Simulation summary

| formula | symmetry | theory | result |
|---|---|---|---|
| CrTiSbO₆ | P4₂nm | r2SCAN+U | Ti quadrupolar coupling constant CQ (absolute value) 12.7 MHz; highest ν_NQR(Ti) 2.42 MHz; electric field gradient Vzz at Sb -5.23 ×10²¹ V/m²; EFG asymmetry parameter η at the Sb site 0.32; Sb quadrupolar coupling constant CQ (absolute value) 68.7 MHz; highest ν_NQR(Sb) 20.2 MHz |
| CuGaTeSe | I212121 | r2SCAN+rVV10 | Ga quadrupolar coupling constant CQ (absolute value) 4.98 MHz; highest ν_NQR(Ga) 2.71 MHz; electric field gradient Vzz at Te -27.1 ×10²¹ V/m²; EFG asymmetry parameter η at the Te site 0.86; electric field gradient Vzz at Se -17.5 ×10²¹ V/m²; EFG asymmetry parameter η at the Se site 0.61 |